Simulation summary

Within ωB97M-V/SMD//B3LYP-D4, the second transition state in the aqueous cleavage of the Ge-O bond of Ge(OH)3-OSiH3 (a cluster model of SiGe's oxide) by Cl⁻ (3 further explicit waters, etchant at 1 mol/L, associative path; at this point: Ge-O breaks) is found to have a Ge-O WBO (bond to leaving group) of 0.13, an intrinsic atomic orbital partial charge on the central germanium atom of 1.59 e and an IAO charge on the leaving O of -1.04 e.
Within ωB97M-V/SMD//B3LYP-D4, INT2 for Ge–O cleavage by H$_{3}$PO$_{4}$ in the GeO$_{2}$ cluster model GeCl$_{3}$-OGeH$_{3}$ in aqueous solution (3 further explicit waters, etchant at 1 mol/L, associative path; at this point: adduct) is found to have a Ge-O WBO (bond to leaving group) of 0.44, an intrinsic atomic orbital partial charge on the central germanium atom of 1.27 e and an IAO charge on the leaving O of -0.77 e.
the transition state of the first step in aqueous-phase Ge-O cleavage of the GeO$_{2}$ model compound Ge(OH)$_{3}$-OGeH$_{3}$ by F⁻ (3 further explicit waters, etchant at 1 mol/L, associative path; at this point: Ge-F forms) was studied in ωB97M-V/SMD//B3LYP-D4, where its Ge-O WBO (bond to leaving group) equals 0.74, its intrinsic atomic orbital partial charge on the central germanium atom equals 1.74 e, its IAO charge on the leaving O equals -0.93 e and its Wiberg bond index of the forming Ge–F bond equals 0.14.
the TS3 structure on the aqueous-phase pathway for Ge–O scission of Ge(OH)$_{3}$-OGe(OH)$_{3}$ (a molecular model of GeO$_{2}$) by the H$_{2}$PO$_{4}$⁻ anion (3 further explicit waters, etchant at 1 mol/L, associative path; at this point: Ge-O breaks) was studied in ωB97M-V/SMD//B3LYP-D4, where its Ge-O WBO (bond to leaving group) equals 0.17, its intrinsic atomic orbital partial charge on the central germanium atom equals 1.77 e and its IAO charge on the leaving O equals -0.83 e.
Within ωB97M-V/SMD//B3LYP-D4, the second transition state in the aqueous cleavage of the Ge-O bond of Ge(OH)3-OGe(OH)3 (a cluster model of GeO2) by acetic acid (3 further explicit waters, etchant at 1 mol/L, associative path; at this point: H transfer) is found to have a Ge-O WBO (bond to leaving group) of 0.49, an intrinsic atomic orbital partial charge on the central germanium atom of 1.73 e and an IAO charge on the leaving O of -0.86 e.
the fourth transition state in the aqueous cleavage of the Ge-O bond of Ge(OH)3-OSi(OH)3 (a cluster model of SiGe's oxide) by water (3 further explicit waters, in pure water, associative path; at this point: Ge-O breaks) was studied in ωB97M-V/SMD//B3LYP-D4 (remark: the vibrations don't confirm a saddle), where its Ge-O WBO (bond to leaving group) equals 0.13, its intrinsic atomic orbital partial charge on the central germanium atom equals 1.78 e and its IAO charge on the leaving O equals -0.90 e.
the first transition state in the aqueous cleavage of the Ge-O bond of Ge(OH)2F-OSiH3 (a cluster model of SiGe's oxide) by HCl (3 further explicit waters, etchant at 1 mol/L, its parts already together, associative path; at this point: Ge-Cl forms) was studied in ωB97M-V/SMD//B3LYP-D4, where its Ge-O WBO (bond to leaving group) equals 0.79, its intrinsic atomic orbital partial charge on the central germanium atom equals 1.84 e, its IAO charge on the leaving O equals -0.96 e and its Wiberg bond index of the forming Ge–Cl bond equals 0.08.
the first transition state in the aqueous cleavage of the Ge-O bond of Ge(OH)3-OGe(OH)3 (a cluster model of GeO2) by HO2⁻ (keeping its O-O bond) (3 further explicit waters, etchant at 1 mol/L, associative path; at this point: Ge-O forms and H transfer) was studied in ωB97M-V/SMD//B3LYP-D4, where its Ge-O WBO (bond to leaving group) equals 0.73, its intrinsic atomic orbital partial charge on the central germanium atom equals 1.72 e, its IAO charge on the leaving O equals -0.95 e and its Wiberg bond index of the forming Ge–O bond equals 0.24.
the fourth transition state in the aqueous cleavage of the Ge-O bond of Ge(OH)3-OGe(OH)3 (a cluster model of GeO2) by NH3 (3 further explicit waters, etchant at 1 mol/L, associative path; at this point: Ge-O breaks) was studied in ωB97M-V/SMD//B3LYP-D4, where its Ge-O WBO (bond to leaving group) equals 0.12, its intrinsic atomic orbital partial charge on the central germanium atom equals 1.69 e and its IAO charge on the leaving O equals -0.85 e.
Within ωB97M-V/SMD//B3LYP-D4, the first transition state for Ge–O bond cleavage in GeCl$_{3}$-OGeH$_{3}$ (GeO$_{2}$ cluster model) by HF in water (3 further explicit waters, etchant at 1 mol/L, associative path; at this point: Ge-F forms and 2 H transfers) is found to have a Ge-O WBO (bond to leaving group) of 0.81, an intrinsic atomic orbital partial charge on the central germanium atom of 1.25 e, an IAO charge on the leaving O of -0.89 e and a Wiberg bond index of the forming Ge–F bond of 0.14.
the first transition state for cleavage of the Ge–O bond in the GeO$_{2}$ cluster model Ge(OH)$_{3}$-OGe(OH)$_{3}$ by H$_{2}$PO$_{4}$⁻ in aqueous solution (3 further explicit waters, etchant at 1 mol/L, associative path; at this point: Ge-O forms) was studied in ωB97M-V/SMD//B3LYP-D4, where its Ge-O WBO (bond to leaving group) equals 0.71, its intrinsic atomic orbital partial charge on the central germanium atom equals 1.74 e, its IAO charge on the leaving O equals -0.92 e and its Wiberg bond index of the forming Ge–O bond equals 0.21.
the first intermediate in the aqueous cleavage of the Ge-O bond of Ge(OH)3-OGe(OH)3 (a cluster model of GeO2) by acetic acid (3 further explicit waters, etchant at 1 mol/L, associative path; at this point: adduct) was studied in ωB97M-V/SMD//B3LYP-D4, where its Ge-O WBO (bond to leaving group) equals 0.69, its intrinsic atomic orbital partial charge on the central germanium atom equals 1.72 e and its IAO charge on the leaving O equals -0.94 e.